Crystal, System, Method, Remark, Ionization potential [eV]
WSSe, "sheet, +1.5% biaxial strain in its plane", WC, doubtful, 5.75
Sc2SeTe2, "sheet, +3% uniaxial strain in its plane, at right angles to a shortest lattice vector", DFT-r2SCAN, -, 5.70
GaIn5Te2Se4, "sheet, -3% biaxial strain in its plane", DFT-PBEsol, doubtful, 5.11
ZrSn3S8, "sheet, +1.5% uniaxial strain in its plane, at right angles to a shortest lattice vector", PBE0@PBE, -, 7.58
cadmium iodide (CdI2), sheet, DFT-r2SCAN, -, 6.69
lead(II) oxide (PbO), "sheet, -2.4% uniaxial strain in its plane, at right angles to a shortest lattice vector", DFT-PBE, -, 4.73
HfSeTe, "sheet, +2% biaxial strain in its plane", DFT-PBE, -, 4.87
zirconium nitride bromide (ZrNBr), "sheet, +1% biaxial strain in its plane", r2SCAN+rVV10, -, 6.70
Al2SeS, sheet, revPBE+D3(BJ), doubtful, 6.02
germanium dibromide (GeBr2), sheet, DFT-PBE, -, 6.66
lead(II) bromide (PbBr2), sheet, HSE06@PBE, -, 7.49
Mo2SeS3, "sheet, -0.8% uniaxial strain along a shortest lattice vector", DFT-PBE, -, 5.64
GeGaSbTe4, sheet, RPBE+SOC, doubtful, 4.84
MoS2, sheet, RPBE, -, 5.84
BiSbSeTe2, "sheet, +3% uniaxial strain in its plane, at right angles to a shortest lattice vector", DFT-PBEsol, -, 5.17
Bi3SbTe6, sheet, DFT-PBEsol, -, 5.27